α-cristobalite SiO₂(101) surface with 4.9 single silanols/nm², etch step (*O)SiF3 + H2(g) → *OH + SiHF3(g) (H2 breaking the last Si-O back bond; once the site has reacted with 2 HF), supercell cross-section 1.63 nm²; HSE06-D3(BJ)//r2SCAN+rVV10 with a ωB97M-V cluster correction (remark: r2SCAN+rVV10 missed its lab check on barriers); activation barrier relative to the adsorbed reactants: 2.42 eV; barrier height relative to the separated reactants: 2.34 eV; reverse barrier from the adsorbed products: 1.39 eV; effective activation energy E_a,eff (largest rise from any state to any subsequent state, desorption included): 2.42 eV